{"formula": "CoSe", "sg": "R3m", "case": "P substituting for Se, 1 in 15", "xc": "DFT-r2SCAN", "density of states within about 0.4 eV of the Fermi level [states/eV per atom]": 0.674}
{"formula": "HfTa5N6", "sg": "P-3m1", "case": "Sn_Hf center, 1 in every 4 substituted", "xc": "DFT-HSE06", "density of states within about 0.4 eV of the Fermi level [states/eV per atom]": 0.233}
{"formula": "BaPt2As2", "sg": "I4/mmm", "case": "neutral H_i center, supercell of 25 atoms", "xc": "DFT-HSE06", "density of states within about 0.4 eV of the Fermi level [states/eV per atom]": 0.350}
{"formula": "V16SiC4", "sg": "C2/m", "case": "neutral Vac_V center (site 2 of 6), supercell of 42 atoms", "xc": "DFT-r2SCAN", "density of states within about 0.4 eV of the Fermi level [states/eV per atom]": 0.781}
{"formula": "Sc2NiIn", "sg": "P4/mmm", "xc": "DFT-HSE06", "density of states within about 0.4 eV of the Fermi level [states/eV per atom]": 0.419}
{"formula": "Si4GeSn3", "sg": "Cmm2", "xc": "DFT-r2SCAN", "density of states within about 0.4 eV of the Fermi level [states/eV per atom]": 0.046}
{"formula": "ThCr2Si2-type SrCo2Si2", "case": "neutral V_Co center, supercell of 25 atoms", "xc": "DFT-HSE06", "density of states within about 0.4 eV of the Fermi level [states/eV per atom]": 0.246}
{"formula": "ordered TiFe2Al0.5Ga0.5", "sg": "Pmma", "case": "Hf_Ti center (14-fold site), Hf doping level: 12.5%", "xc": "optB86b-vdW", "density of states within about 0.4 eV of the Fermi level [states/eV per atom]": 1.002, "spin polarisation near the Fermi level [%]": -34.44, "net spin moment of the cell [μB]": 5.298, "largest spin moment on one atom [μB]": 0.868}
{"formula": "SrNiPb3", "sg": "I4mm", "xc": "DFT-PBEsol", "density of states within about 0.4 eV of the Fermi level [states/eV per atom]": 0.419}
{"formula": "Ti4PdPt3", "sg": "Fmm2", "xc": "DFT-r2SCAN", "density of states within about 0.4 eV of the Fermi level [states/eV per atom]": 0.931, "energy of mixing from TiPt and TiPd in the Pmma structure [meV/atom]": -8.155}
{"formula": "HfW11Mo9C21", "sg": "P31m", "xc": "DFT-r2SCAN", "density of states within about 0.4 eV of the Fermi level [states/eV per atom]": 0.229}
{"formula": "Pd2AuSi4", "sg": "R-3m", "case": "neutral Pd vacancy, 28-atom cell", "xc": "HSEsol", "density of states within about 0.4 eV of the Fermi level [states/eV per atom]": 0.274}
{"formula": "PdAgZn2", "sg": "P4/mmm", "case": "Cu_Pd center, 1 in every 8 substituted", "xc": "DFT-PBEsol", "density of states within about 0.4 eV of the Fermi level [states/eV per atom]": 0.317}
{"formula": "PdCuAl2", "sg": "P4/mmm", "xc": "rMS-RPBEl", "density of states within about 0.4 eV of the Fermi level [states/eV per atom]": 0.206}
{"formula": "α-Sn", "sg": "Fd-3m", "case": "Fe substituting for Sn, 3.12% Fe", "xc": "DFT-HSE06", "density of states within about 0.4 eV of the Fermi level [states/eV per atom]": 0.142, "largest spin moment on one atom [μB]": 3.684}
{"formula": "NbNiSi", "sg": "Imma", "case": "neutral Ni vacancy, 36-atom cell", "xc": "DFT-PBEsol", "density of states within about 0.4 eV of the Fermi level [states/eV per atom]": 0.681}
{"formula": "FeCo4Pt5", "sg": "Pmmm", "case": "neutral H interstitial, 40-atom cell", "xc": "DFT-PBEsol", "density of states within about 0.4 eV of the Fermi level [states/eV per atom]": 1.081, "spin polarisation near the Fermi level [%]": -52.32, "net spin moment of the cell [μB]": 48.07, "largest spin moment on one atom [μB]": 2.949}
{"formula": "B5N4P", "sg": "Imm2", "xc": "DFT-PBEsol", "remark": "doubtful: the average over energy may be far from the value at the Fermi level itself, and can even change the other way", "density of states within about 0.4 eV of the Fermi level [states/eV per atom]": 0.010}
{"formula": "SrIrCuZn", "sg": "R3m", "xc": "DFT-r2SCAN", "density of states within about 0.4 eV of the Fermi level [states/eV per atom]": 0.436}
{"formula": "BaIr2Sn2", "sg": "Cmme", "xc": "AM05", "density of states within about 0.4 eV of the Fermi level [states/eV per atom]": 0.614}
{"formula": "Rb2Mo3As3", "sg": "P-6m2", "xc": "DFT-PBEsol", "density of states within about 0.4 eV of the Fermi level [states/eV per atom]": 0.541}
{"formula": "Sc3GaO", "sg": "Pm-3m", "case": "neutral Ga-on-Sc antisite, 40-atom cell", "xc": "DFT-HSE06", "density of states within about 0.4 eV of the Fermi level [states/eV per atom]": 0.499}
{"formula": "NbWMo2Si2Ge6", "sg": "Imm2", "xc": "r2SCAN-L", "density of states within about 0.4 eV of the Fermi level [states/eV per atom]": 0.301, "energy of mixing from WMoSiGe3 and NbMoSiGe3 in the Amm2 structure [meV/atom]": -0.926}
{"formula": "La5YAs6", "sg": "C2/m", "xc": "DFT (LDA)", "density of states within about 0.4 eV of the Fermi level [states/eV per atom]": 0.160}